With SevenNet-0 (machine-learned potential), we obtain for TiRuGe2O8 (Imm2) a bulk modulus K of 199 GPa.
With PBEsol, we obtain for Al4As3Sb (Pmm2, no. 25) a bulk modulus K of 67 GPa.
Calculations on the copper indium aluminum oxide Cu2InAlO4 (C2/m, no. 12) with PBE yield a bulk modulus K of 141 GPa.
With PBE, we obtain for AlCNW (P3m1, no. 156) a bulk modulus K of 211 GPa.